## second transition state in the aqueous cleavage of the Si-O bond of Si(OH)3-OGe(OH)3 (a cluster model of SiGe's oxide) by F⁻, 3 further explicit waters, etchant at 1 mol/L, associative path; at this point: Si-O breaks
B3LYP-D4/C-PCM results
Si–O_LG distance (LG: leaving group): 2.317 angstrom
absolute value of the imaginary frequency: 152 cm^-1

## intermediate in the aqueous cleavage of the Si-O bond of Si(OH)2(O⁻)-OSiH3 (a cluster model of SiO2 in an alkali) by F⁻, 3 further explicit waters, etchant at 1 mol/L, associative path; at this point: adduct
B3LYP-D4/C-PCM results
remark: continuum solvation is poor at so high a charge
Si–O_LG distance (LG: leaving group): 1.770 angstrom
Si–F bond distance (new bond): 1.829 angstrom
∠(new bond, bond to LG): 171 deg

## first intermediate in the aqueous cleavage of the Si-O bond of Si(OSiH3)(OH)F-OSiH3 (a cluster model of SiO2) by water (helped by H3PO4), 3 further explicit waters, etchant at 1 mol/L, associative path; at this point: adduct
B3LYP-D4/C-PCM results
Si–O_LG distance (LG: leaving group): 1.649 angstrom

## first transition state in the aqueous cleavage of the Si-O bond of Si(OH)2F-OSiH3 (a cluster model of SiO2) by two HF, 3 further explicit waters, etchant at 1 mol/L, its parts already together, associative path; at this point: Si-F forms and 4 H transfers
B3LYP-D4/C-PCM results
Si–O_LG distance (LG: leaving group): 1.630 angstrom
absolute value of the imaginary frequency: 225 cm^-1
incipient Si–F bond length: 2.169 angstrom
angle between the incoming and leaving groups at the reaction center: 83 deg